Simulation summary

cubic perovskite lanthanum indate
functional: HLE17
remark: doubtful
median energy of the optical transitions: 5.323 eV

HfPtS3Te (space group P3m1, No. 156)
functional: rev-vdW-DF2
median energy of the optical transitions: 2.629 eV

BaAgPS4 (space group I-4, No. 82)
functional: HSE06+BSE
median energy of the optical transitions: 6.191 eV

RbAlS2 (rubidium aluminum sulfide) (space group C2/c, No. 15)
functional: HSE06+BSE
median energy of the optical transitions: 7.044 eV

Li3BiO4 (space group I-43m), on the lattice of Li3NbO4
functional: MGGAC
median energy of the optical transitions: 9.150 eV

Ge2Bi2S5 (space group P-3m1), +2.4% biaxial strain in the (0001) plane
functional: optPBE-vdW
median energy of the optical transitions: 2.705 eV
energy relative to the unstrained cell: 8.051 meV/atom
mean in-plane stress, positive in tension: 2.242 GPa

As4Se2S3 (space group C2/c, No. 15), -2.4% uniaxial strain along [100]
functional: r2SCAN+rVV10
median energy of the optical transitions: 3.940 eV

SrCuSF (space group P4/nmm, No. 129)
functional: MS2
median energy of the optical transitions: 6.654 eV

WZ gallium arsenide, +3.6% shear strain between [0001] and [1-100]
functional: v2-sregTM
median energy of the optical transitions: 3.892 eV

Cs2NaSbF6 (space group Fm-3m)
functional: r2SCAN
median energy of the optical transitions: 11.80 eV

SiGe (space group P-4m2, No. 115)
functional: HSE06+BSE
median energy of the optical transitions: 3.838 eV

Bi2LaInO6 (bismuth lanthanum indium oxide) (space group R3, No. 146)
functional: r2SCAN+rVV10
median energy of the optical transitions: 6.651 eV

Ga2Al2NAs3 (space group P-4m2, No. 115), +2.25% biaxial strain in the (001) plane
functional: r2SCAN
median energy of the optical transitions: 4.769 eV
energy relative to the unstrained cell: 8.446 meV/atom
mean in-plane stress, positive in tension: 3.027 GPa

CsCl-type SrTe (space group Pm-3m), at 1 GPa
functional: PBEsol
median energy of the optical transitions: 4.170 eV

AgGa2PSe2 (space group I-4m2, No. 119)
functional: PBEsol
median energy of the optical transitions: 4.026 eV

CaSn2Te3 (calcium tin telluride) (space group P-3m1, No. 164)
functional: rSCAN
median energy of the optical transitions: 2.707 eV

SbSBr (antimony sulfobromide) (space group P3m1, No. 156)
functional: rev-vdW-DF2
median energy of the optical transitions: 3.616 eV

CuGa4AlTe8 (copper gallium aluminum telluride) (space group P-42m, No. 111), +3% uniaxial strain along [001], other dimensions held
functional: PBEsol
median energy of the optical transitions: 3.030 eV
energy relative to the unstrained cell: 4.115 meV/atom
uniaxial stress, positive in tension: 1.495 GPa

Ca4TeSF4 (space group Cmmm, No. 65)
functional: r2SCAN
median energy of the optical transitions: 6.346 eV

Cu2InAlSe4 (copper indium aluminum selenide) (space group C2, No. 5)
functional: PBEsol
median energy of the optical transitions: 3.705 eV
energy relative to the I-42m order: -0.861 meV/atom

AgAlGeS4 (space group I-4, No. 82)
functional: PBEsol
remark: doubtful: it relaxed to a cell whose proportions differ from the given one's by over 8%
median energy of the optical transitions: 5.613 eV

Fr3NaBrCl3 (space group Amm2, No. 38)
functional: mBEEF
median energy of the optical transitions: 10.98 eV

layered hexagonal MgMoN2
functional: r2SCAN
median energy of the optical transitions: 4.877 eV

Ruddlesden-Popper Ba2ZrO4 (space group I4/mmm), +3% uniaxial strain along [001]
functional: LAK
median energy of the optical transitions: 8.611 eV
energy relative to the unstrained cell: 6.443 meV/atom
uniaxial stress, positive in tension: 4.019 GPa